Calculated properties

Within r2SCAN+rVV10, Ta2Nb7 (C2/m) is found to have a density of states N(E) averaged over approximately EF ± 0.4 eV of 1.338 states/eV per atom.

Within MACE-MPA-0+D3(BJ) (machine-learned potential), Sn-site In in MgCu2SnTe4 (I-42m, tetragonal) (substitution level 1/4) is found to have an energy of substitution of -0.13 eV.

The (110) facet of Ru2ZnAl3 (P4/mmm, tetragonal) (8.8 Å thick layer) was studied in r2SCAN-L, where its density of states N(E) averaged over approximately EF ± 0.2 eV equals 0.356 states/eV per atom.

Within HSE06, a neutral Hg antisite on the S site (site 1 of 5) in CdHg3ZnS5 (Cm, monoclinic) (30-atom host supercell, chemical potentials taken from the elemental phases) (remark: doubtful: it includes the strain energy of another functional's geometry) is found to have a defect formation enthalpy ΔHf of 4.36 eV.

Ca2MgCu2 (P-3m1) was studied in PBEsol, where its density of states N(E) averaged over approximately EF ± 0.4 eV equals 0.680 states/eV per atom.

Hf6CoPt (Pm-3) was studied in BEEF-vdW, where its density of states N(E) averaged over approximately EF ± 0.4 eV equals 1.241 states/eV per atom and its enthalpy of mixing ΔH_mix from the Pm-3n end members Hf3Pt and Hf3Co equals 3.818 meV atom⁻¹.

Within r2SCAN+SOC, the (110) facet of LaYAgZn (P4mm, tetragonal) (7.7 Å thick layer) is found to have a calculated energy band gap of 0.00 eV.

The neutral O self-interstitial in YCu3O4 (Pm-3n, cubic) (32-atom supercell) was studied in MS0, where its density of states N(E) averaged over approximately EF ± 0.4 eV equals 0.372 states/eV per atom.

Within PBEsol, Bi-site Cd (site 2 of 2) in Sr2Bi2O5 (Pnma, orthorhombic) (substitution level 1/8) is found to have an energy of substitution of 2.51 eV.

Ge substituting for Sb in Na4Ag2PSb (Amm2) (1 in 4) was studied in HSE06 (remark: doubtful: it includes the strain energy of another functional's geometry), where its energy of substitution equals 1.86 eV.

Within r²SCAN, vanadium-site Hf in V2PtSi2 (P4/mbm, tetragonal) (substitution level 1/12) (remark: doubtful: it includes the strain energy of another functional's geometry) is found to have an energy of substitution of -0.82 eV.

Within PBEsol, Ga-site Si (11-fold site) in Mg7Ga4 (P-6m2, hexagonal) (substitution level 1/12) is found to have a density of states N(E) averaged over approximately EF ± 0.4 eV of 0.314 states/eV per atom.

Within PBEsol, the (100) facet of Sc5SiSe4 (I4/m, tetragonal) (8.6 Å thick layer) is found to have a work function of 3.22 eV.

The (100) facet of RbLiO (Pnma, orthorhombic) (9.7 Å thick layer) was studied in LDA, where its electron affinity χ equals 1.58 eV.

Within GFN1-xTB (tight binding), Ge3Si7C2 (P3m1) is found to have a density of states N(E) averaged over approximately EF ± 0.4 eV of 0.144 states/eV per atom.

Within HSEsol, the (101) facet of CaLa2Cu2O6 (I4/mmm, tetragonal) (3.7 Å thick layer) (remark: doubtful: it includes the strain energy of another functional's geometry) is found to have a γ_surf of 1.04 J/m2.

Within PBEsol, the (110) facet of Sc3Rh2Ag (P4/mmm, tetragonal) (9.0 Å thick layer) is found to have a calculated energy band gap of 0.00 eV.

Within r²SCAN, the (100) facet of Nb2Ti3C5 (C2/m, monoclinic) (8.9 Å thick layer) is found to have a work function of 3.91 eV.

The (110) facet of AuInSb (F-43m, cubic) (9.4 Å thick layer) was studied in r²SCAN, where its average nearest-neighbour interatomic distance equals 2.819 Å, its film thickness (nucleus to nucleus) equals 7.773 Å and its minimum distance between any two atoms equals 2.740 Å.

La4Y4Sc (I4/mmm, tetragonal) was studied in vdW-DF, where its cell volume per atom equals 35.0 A^3/atom.

Within MACE-MPA-0 (machine-learned potential), a neutral O interstitial in YAu2Al2 (I4/mmm) (25-atom cell, from the pure elements) is found to have a defect formation enthalpy ΔHf of -2.86 eV.

MgRh2PdB (P4/mmm, tetragonal) was studied in r²SCAN, where its unit-cell parameter a equals 4.083 Å and its cell parameter along the c axis equals 4.125 Å.

Within r²SCAN, a neutral Sc vacancy (site 2 of 6) in MgSc3N (P1) (30-atom cell) is found to have an average outward relaxation of the first-neighbor shell around the defect of 0.160 Å and a largest displacement magnitude among host-lattice atoms of 0.185 Å.

Within HSE06, the (100) facet of RbAgO2 (C2/c, monoclinic) (16.3 Å thick layer) is found to have an electron affinity χ of 3.98 eV.